First-principles data

t-Hf₀.₅Zr₀.₅O₂ (110) slab in vacuum (P42/nmc, 6 cation layers), indices defined for lattice constants 3.6, 3.6, 5.2 Å, hafnium and zirconium occupying alternate planes, double-sided adsorption with 2 NH₃ per side in a 26 Å² cell
functional: HSE06 on r²SCAN+rVV10 geometries
remark: not checked against measurements
bulk energy difference ΔE, parent phase minus monoclinic (P21/c) phase: 124.8 meV per cation

a free-standing (112) film of 8 cation layers cut from tetragonal (P42/nmc) ZrO2, indexed on a 3.6 × 3.6 × 5.2 Å cell, with 1 × (O replaced by 2 F) on each face per 37 Å² cell
functional: PBEsol on r²SCAN+rVV10 geometries
remark: not checked against measurements
bulk energy difference ΔE, parent phase minus monoclinic (P21/c) phase: 78.7 meV per cation

c-HfO₂ (110) slab in vacuum (Fm-3m, 8 cation layers), H₂O adsorbed on both faces, 3 per 36 Å² on each
functional: PBEsol on r²SCAN+rVV10 geometries
remark: not checked against measurements
bulk energy difference ΔE, parent phase minus monoclinic (P21/c) phase: 203.4 meV per cation